1. SbB2N3 (space group P63/m): r2SCAN+rVV10 (remark: doubtful) E_form -0.2 eV/atom
2. post-aragonite calcium carbonate: MACE-MPA-0 (machine-learned potential) E_form -2.3 eV/atom [expt.: CaCO3 (calcite, R-3c): formation enthalpy = -1206.9 kJ/mol (298 K)]
3. Ti3VMoN5 (space group R3m): MACE-MPA-0 (machine-learned potential) E_form -1.3 eV/atom
4. Zr3Co4Ge4 (space group Immm): DFT (r2SCAN) E_form -0.6 eV/atom
5. RbYbBr3 (space group Pm-3m): MACE-MPA-0 (machine-learned potential) E_form -2.1 eV/atom
6. Ba4Cu4TeSSe4 (space group P-1): MS2 (remark: doubtful: it includes the strain energy of another functional's geometry) E_form -1.1 eV/atom
7. ScInTe2 (space group P-3m1): SG4 E_form -0.8 eV/atom
8. TaV2 Laves phase (space group Fd-3m): DFT (r2SCAN) E_form -0.1 eV/atom